First-principles data

## CuAsF5 (space group C2/c)
r2SCAN+rVV10 results
electron mass (at 13° from the normal to the bc plane): 11 m_e
electron mass (at 13° from c): 24 m_e